When the (10-10) face of LiGaPb2O6 in P-31m (14.0 Å film) is calculated with GGA-PBEsol, the surface energy is 1.22 J/m².
When the (010) face of Cd2HgTe3 in Imm2 (6.9 Å film) is calculated with HSE, the surface energy is 0.25 J/m².
We ran r²SCAN-L on the (11-20) surface of Ti2Ge in P63/mmc (13.4 Å film) (remark: doubtful: it includes the strain energy of another functional's geometry) and found that its surface energy is 1.62 J/m².
We ran r²SCAN on the (001) surface of NiCu6 in C2/m (7.5 Å film) (remark: doubtful: it includes the strain energy of another functional's geometry) and found that its surface energy is 1.87 J/m².
When the (100) surface of Ga5P2Sb3 in Imm2 (4.1 Å film) is calculated with PET-OMat-S (machine-learned potential), the surface energy is 0.39 J/m².
When the (100) face of Co2Pt in Pnma (7.7 Å film) is calculated with r²SCAN, the surface energy is 2.25 J/m².
We ran GGA-PBEsol on the (001) surface of GdLuO3 in Pnma (5.6 Å film) and found that its surface energy is 1.33 J/m².
When the (100) face of Ba2HfS2Se2 in I4/mmm (12.3 Å film) is calculated with r²SCAN, the surface energy is 0.58 J/m².